compound & space group & case & method & remark & electron affinity [eV] \\
\hline
La$_2$PdNiSb$_2$ (lanthanum palladium nickel antimonide) & No. 187 & (11-20) surface plane, slab thickness = 6.7 Å & HSE06 & - & 3.6 \\
CuHgO$_2$ (copper mercury oxide) & No. 12 & (010) surface plane, slab thickness = 7.5 Å & HSE06 & doubtful & 5.1 \\
MoWS$_2$Se$_2$ & No. 12 & 2D form, 2L & r2SCAN & - & 4.4 \\
WSSe & No. 58 & 2D form, 1L & mTASK & - & 3.4 \\
RbScTe$_2$ (rubidium scandium telluride) & No. 194 & (11-20) surface plane, slab thickness = 10.6 Å & r2SCAN & - & 3.0 \\
Cu2CrSe4 & - & sheet & HSE06 & - & 4.4 \\
AuCa$_2$O$_2$Br & No. 166 & (11-20) surface plane, slab thickness = 3.8 Å & HISS+SOC & - & 1.5 \\
TaTi$_2$O$_6$ (tantalum titanium oxide) & No. 136 & (001) surface plane, slab thickness = 8.9 Å & r²SCAN+D3(BJ)-ATM & - & 3.4 \\
CsBr$_3$ (cesium bromide) & No. 166 & (11-20) surface plane, slab thickness = 12.8 Å & HSE06 & - & 3.9 \\
Hf$_3$Ti$_2$S$_{10}$ (hafnium titanium sulfide) & No. 12 & 2D form, 2L & LDA & - & 5.9 \\
In2PAs & Pmc21 & (010) surface, 21.9 Å film & PBEsol & - & 4.4 \\
CaO2 & Pna21 & (100) surface, 10.5 Å film & PBEsol & - & 1.5 \\
W$_2$SeTe$_3$ & No. 8 & 2D form, 3L & r²SCAN+rVV10 & doubtful & 3.6 \\
Sn$_2$O$_3$ (tin oxide) & - & Sb-on-Sn substitution (6-fold site) in a sheet, site fraction 1/12 & HSE06 & doubtful & 3.6 \\
YLi$_{2}$RbCl$_{6}$ (11-20) & No. 148 & 6.5 Å film & r2SCAN & - & 2.2 \\
PbRa$_2$TeO$_6$ & No. 225 & (110) surface plane, slab thickness = 9.2 Å & HSE06 & - & 3.3 \\
PbMnBr4 & P2/m & sheet, 2 layers & HISS & - & 3.4 \\
ScInN$_2$ (scandium indium nitride) & No. 156 & (11-20) surface plane, slab thickness = 7.1 Å & HSE06 & - & 3.0 \\
vacancy-ordered double perovskite ZrRb$_2$Cl$_6$ & No. 225 & (111) surface plane, slab thickness = 17.5 Å & HSE06 & - & 2.8 \\
Mg$_2$CdTe$_3$ (magnesium cadmium telluride) & No. 9 & (010) surface plane, slab thickness = 20.5 Å & r2SCAN & - & 3.5 \\
Pb4SnSSe4 & R3m & (11-20) surface, 4.3 Å film & r2SCAN & - & 3.1 \\
Lu$_2$TiO$_5$ (lutetium titanium oxide) & No. 63 & (001) surface plane, slab thickness = 5.1 Å & HSE06 & - & 1.3 \\
TiS$_2$I$_2$ & No. 12 & 2D form, 1L & r²SCAN+D3(BJ) & - & 5.0 \\
Ca$_2$PF & No. 59 & (010) surface plane, slab thickness = 8.5 Å & LDA & - & 1.2 \\
SnSi3 & Pmmn & (100) surface, 10.1 Å film, hydrogen-capped & MS-B86bl & - & 3.3 \\
TlF (thallium fluoride) & No. 59 & (010) surface plane, slab thickness = 4.4 Å & PBEsol & - & 2.4 \\
CaPtH₄ & Immm, #71 & (100)-oriented surface, d_slab = 7.7 Å & HISS+SOC & - & 3.4 \\
Ag$_2$GeSTe$_2$ & No. 36 & (100) surface plane, slab thickness = 19.5 Å & PBEsol & - & 4.6 \\
BaCrO4 & I41/amd & (100) surface, 7.8 Å film & r2SCAN & - & 4.3 \\
In2Se & P63/mmc & (0001) surface, 5.6 Å film & HSEsol+SOC & - & 3.6 \\
CaPS$_3$ & - & neutral Ca vacancy in a sheet, supercell size: 40 atoms & r²SCAN+D3(BJ)-ATM & doubtful & 6.9 \\
ZnMoN2 & P63mc & (11-20) surface, 5.8 Å film & r²SCAN+SOC & - & 3.7 \\